Calculated properties

Q: What does r2SCAN+rVV10 give for AlN(10-10) (P6_3mc) on a ScAlN2(100) (Pmc2_1) [wurtzite (11-20)] substrate?
A: The W_sep is 2.06 J m⁻², the d_min (film–substrate) is 1.88 Å and the interface dipole potential is 0.732 eV.

Task: estimate the r2SCAN+rVV10 result for MgTiO3(0001) (R-3) on a MoS2(0001) (P6_3/mmc) substrate.
Answer: W_sep 0.467 J m⁻², d_min (film–substrate) 2.68 Å and interface dipole potential -0.150 eV

Q: What does r2SCAN+rVV10 give for Hf(10-10) (P6_3/mmc) on a B6P(10-11) (R-3m) substrate?
A: The d_min (film–substrate) is 2.29 Å and the interface dipole potential is -1.13 eV.

Q: What does r2SCAN+rVV10 give for MgSc2S4(110) (Fd-3m) on a Si(110) (Fd-3m) substrate?
A: The W_sep is 1.26 J m⁻², the d_min (film–substrate) is 2.12 Å and the interface dipole potential is -0.548 eV.